* Al2NP (Pmc21), under uniaxial strain of -4.5% in the [010] direction, other dimensions fixed: SCAN calculated smallest direct gap 1.347 eV
* BiSnAu (P3m1): WC calculated band gap 0.0 eV